DFT results

- aqueous cleavage of the Si-O bond of Si-OH at a corner of the cage Si4O6, whose other corners bear H (a cluster model of SiO2) by OH⁻, 3 further explicit waters, etchant at 1 mol/L, associative path: B3LYP-D4/C-PCM (remark: this method missed its lab check) free-energy increase ΔG at 25 °C between the two states identified by ωB97M-V as setting the barrier 68.7 kJ mol⁻¹
- the aqueous cleavage of the Si-O bond of Si(OSiH3)2F-OSiH3 (a cluster model of SiO2) by F⁻, 3 further explicit waters, etchant at 1 mol/L, associative path: B3LYP-D4/C-PCM (remark: this method missed its lab check; rough, as its top isn't a saddle) free-energy increase ΔG at 25 °C between the two states identified by ωB97M-V as setting the barrier 90.5 kJ mol⁻¹
- aqueous cleavage of the Sn-O bond of Sn(OH)3-OGa(OH)2(H2O) (a cluster model of an oxide of In, Ga, Zn or Sn, such as IGZO or ITO) by acid hydrolysis with H3O⁺, 3 further explicit waters, etchant at 1 mol/L, hydrolysis: B3LYP-D4/C-PCM (remark: this method missed its lab check; the metal has fewer neighbors than in many solids, so may react far more easily than its film; the metal may hold too few waters; ωB97M-V's barriers on metals are below measured ones; forms with a further bridge, which can be much lower, were left out) free-energy increase ΔG at 25 °C between the two states identified by ωB97M-V as setting the barrier 45.3 kJ mol⁻¹
- aqueous cleavage of the Si-As bond of SiF3-AsH2 (a cluster model of arsenic-doped silicon) by HF, 3 further explicit waters, etchant at 1 mol/L, associative path: B3LYP-D4/C-PCM (remark: this method missed its lab check) free-energy increase ΔG at 25 °C between the two states identified by ωB97M-V as setting the barrier 52.6 kJ mol⁻¹
- Al-O bond breaking by HF2⁻(aq) in Al2O3 modeled as an AlF2(H2O)-OAl(OH)2(H2O) cluster, 3 further explicit waters, etchant at 1 mol/L, a path on which the metal first binds the new group: B3LYP-D4/C-PCM (remark: this method missed its lab check; the metal has fewer neighbors than in many solids, so may react far more easily than its film; the metal may hold too few waters; ωB97M-V's barriers on metals are below measured ones; forms with a further bridge, which can be much lower, were left out) free-energy increase ΔG at 25 °C between the two states identified by ωB97M-V as setting the barrier 23.2 kJ mol⁻¹
- Zr(OH)3–OZr(OH)3 + H2O (aqueous Zr–O cleavage, ZrO2 cluster model), 6 further explicit waters, in pure water, hydrolysis: B3LYP-D4/C-PCM (remark: this method missed its lab check; the metal has fewer neighbors than in many solids, so may react far more easily than its film; the metal may hold too few waters; ωB97M-V's barriers on metals are below measured ones; forms with a further bridge, which can be much lower, were left out) free-energy increase ΔG at 25 °C between the two states identified by ωB97M-V as setting the barrier 43.2 kJ mol⁻¹
- Si–O bond cleavage in Si(OH)2F-OSiH3 (a cluster model of SiO2) by HF in aqueous solution, 1 further explicit water, etchant at 1 mol/L, associative path: B3LYP-D4/C-PCM (remark: this method missed its lab check) free-energy increase ΔG at 25 °C between the two states identified by ωB97M-V as setting the barrier 69.7 kJ mol⁻¹
- Sn-O bond breaking by HF2⁻(aq) in SnO modeled as a Sn(OH)-OSnOH cluster, 3 further explicit waters, etchant at 1 mol/L, a path on which the metal first binds the new group: B3LYP-D4/C-PCM (remark: this method missed its lab check; rough, as its top isn't a saddle; the metal has fewer neighbors than in many solids, so may react far more easily than its film; the metal may hold too few waters; ωB97M-V's barriers on metals are below measured ones; forms with a further bridge, which can be much lower, were left out) free-energy increase ΔG at 25 °C between the two states identified by ωB97M-V as setting the barrier 26.6 kJ mol⁻¹
- aqueous OH⁻ attack breaking the Si-O bond of Si(OSiH3)(OH)2-OH (SiO2 cluster model), 3 further explicit waters, etchant at 1 mol/L, associative path: B3LYP-D4/C-PCM (remark: this method missed its lab check) free-energy increase ΔG at 25 °C between the two states identified by ωB97M-V as setting the barrier 69.2 kJ mol⁻¹
- aqueous germanium–hydrogen bond oxidation in the GeH2(SiH3)–H cluster model of SiGe with ClO⁻ as the oxidizing agent, 3 further explicit waters, etchant at 1 mol/L, one-step oxidation: B3LYP-D4/C-PCM (remark: this method missed its lab check; B3LYP-D4 and ωB97M-V disagree, so the saddle may be misplaced; only the oxidant's O transfer was searched, and its Cl transfer may be much faster; ωB97M-V's barriers for Ge and SiGe are far above those from measured etch rates) free-energy increase ΔG at 25 °C between the two states identified by ωB97M-V as setting the barrier 93.6 kJ mol⁻¹
- Ge–O bond cleavage in Ge(OH)-OGeOH (a cluster model of GeO) by HCl in aqueous solution, 3 further explicit waters, etchant at 1 mol/L, its parts already together, associative path: B3LYP-D4/C-PCM (remark: this method missed its lab check) free-energy increase ΔG at 25 °C between the two states identified by ωB97M-V as setting the barrier 18.2 kJ mol⁻¹
- the aqueous cleavage of the Si-Si bond of SiH2-Si on an edge of a ten-atom cage cut from silicon and capped with H, as on a (100) face (a cluster model of silicon) by acid hydrolysis with H3O⁺, 3 further explicit waters, etchant at 1 mol/L, direct path with no adduct: B3LYP-D4/C-PCM (remark: this method missed its lab check; probably too high, as the hydronium must stay beside the bond) free-energy increase ΔG at 25 °C between the two states identified by ωB97M-V as setting the barrier 191.6 kJ mol⁻¹
- TaO(OH)2–OTaO(OH)2 + H2O (aqueous Ta–O cleavage, Ta2O5 cluster model), 6 further explicit waters, in pure water, hydrolysis: B3LYP-D4/C-PCM (remark: this method missed its lab check; the metal has fewer neighbors than in many solids, so may react far more easily than its film; the metal may hold too few waters; ωB97M-V's barriers on metals are below measured ones; forms with a further bridge, which can be much lower, were left out) free-energy increase ΔG at 25 °C between the two states identified by ωB97M-V as setting the barrier 65.1 kJ mol⁻¹